Calculated properties

r²SCAN gives the ZrO2/PtSi3 interface (remark: a learned potential made the glass) a work function Φ of the detached electrode of 4.73 eV and an unrelaxed work of adhesion of 2.19 J/m^2.

r2SCAN+rVV10 gives 2L-PtTeSe an interfacial normal stiffness of 65.6 GPa/nm, a shear stiffness of 62.5 GPa/nm and a gap between the layers' outermost nuclei of 2.54 Å.

r2SCAN+rVV10 with HSE06 band edges gives matlockite-type NdOCl (001)/cubic ZnTe (100) (remark: 4f levels left out) a VBO (film relative to the substrate) of -3.11 eV and a CBO (film relative to the substrate) of 0.791 eV.

r2SCAN+rVV10 gives Nb-terminated 211 MAX-structured Nb2AlC (0001) covered by AgMg (110) a work of separation of 3.31 J/m^2, an adhesion work (no more than twice the surface energy of the metal) of 2.18 J/m^2, a θ_c of 0 deg and an interface distance d_int of 2.46 Å.

r2SCAN+rVV10 gives orthorhombic YAlO3 (001)/pyrochlore-type La2Zr2O7 (110) a work of separation of 1.20 J/m^2, a shortest nearest-neighbor distance across the interface of 1.94 Å and an interfacial dipole shift of 0.379 eV.

r2SCAN+rVV10 with HSE06 band edges gives cubic CsBr (110)/orthorhombic SrN6 (011) a VBO (film relative to the substrate) of -0.228 eV and a CBO (film relative to the substrate) of 0.424 eV.

r2SCAN+rVV10 predicts that trigonal La2O3 (0001)/rhombohedral KHoS2 (0001) has a work of separation of 0.335 J/m^2, a shortest nearest-neighbor distance across the interface of 2.88 Å and an interfacial dipole shift of 1.13 eV.

r2SCAN+rVV10 gives Ta2Mn3Ge (P63/mmc) (partner: sapphire(0001)) an adhesion energy per unit area on α-Al2O3(0001) calculated with r2SCAN+rVV10 of 3.67 J/m^2.

r2SCAN+rVV10 predicts that cubic ZnS (110)/orthorhombic P (010) has a work of separation of 0.266 J/m^2, a shortest nearest-neighbor distance across the interface of 3.36 Å and an interfacial dipole shift of 0.0247 eV.

r2SCAN+rVV10 with HSE06 band edges gives Pnnm CaCl2(010) on Imma SiB3(100), fit 2 a VBO (film relative to the substrate) of -2.43 eV and a CBO (film relative to the substrate) of 2.42 eV.

r2SCAN+rVV10 predicts that hexagonal NbSe2 (0001)/cubic La (111) has a work of separation of 2.63 J/m^2, a shortest nearest-neighbor distance across the interface of 3.01 Å and a Φ(film) − Φ(substrate) of 2.50 eV.

r2SCAN+rVV10 gives cubic KCl (100)/tetragonal CdZnTe2 (001) [zincblende (100)] a work of separation of 0.326 J/m^2, a shortest nearest-neighbor distance across the interface of 2.50 Å and an interfacial dipole shift of -1.26 eV.